DFT results

AgAlTeSe (Pm, No. 6) | r²SCAN+rVV10 (remark: doubtful: it includes the strain energy of another functional's geometry) | energy of mixing from AgAlTe2 and AgAlSe2 in the Pmn21 structure 17.03 meV/atom